Calculated properties

| Formula | Space group | Case | Theory | Result | measured |
|---|---|---|---|---|---|
| FeSi | C2/m | - | r2SCAN | incompressibility 168 GPa | FeSi (phase not stated): bulk modulus = 172 GPa (isothermal, K' fixed at 4.0, P-V-T X-ray diffraction) |
| NaScGeS4 | C2/m | gap: G0W0, wavelength: 589, thickness: 500 | r2SCAN with independent particles and G0W0's gap, at long wavelengths | long-wavelength refractive index (IPA) 2.17; Δn(ω→0) in the IPA 0.173 | - |
| Li2CdGe | Fm-3m | - | r2SCAN | cell volume per atom 16.2 Å³ per atom | - |
| RbTlI2Br2 | C2/c | - | HSE06 | magnetization M 0.00 Bohr magnetons per atom | - |
| Ni3PdPtCu3 | P4mm | - | LDA | cell volume per atom 11.6 Å³ per atom | - |
| PbSnSe3 | Pnma | - | r2SCAN+rVV10 | magnetization M 0.00 Bohr magnetons per atom | - |
| RbNaCrSe2 | P2_1/m | - | HSE06 | calculated band gap Eg 2.66 eV | - |
| CuPt-ordered In0.5Ga0.5P | R3m | - | r2SCAN | E_f -0.41 eV atom⁻¹ | - |
| TaCo3 | I4/mmm | - | r2SCAN | density ρ 12.25 g cm⁻³; decomposition energy (negative if stable) 55 meV atom⁻¹; crystal binding energy relative to isolated atoms 5.58 eV atom⁻¹; density of states at the Fermi level 0.45 per eV per atom | TaCo3 (α, Cu3Au type, Pm-3m): density = 12.25 g/cm³ (X-ray density, metastable phase, X-ray diffraction) |
| Zn7Fe22O40 | Cm | - | r2SCAN+U | magnetization M 1.16 Bohr magnetons per atom | - |
| Ca5La2O6 | R-3m | - | r2SCAN0 | cell volume per atom 16.2 Å³ per atom | - |
| Pb3Se4 | C2/m | - | r2SCAN+rVV10 | density ρ 7.45 g cm⁻³; decomposition energy (negative if stable) 85 meV atom⁻¹; crystal binding energy relative to isolated atoms 3.36 eV atom⁻¹ | - |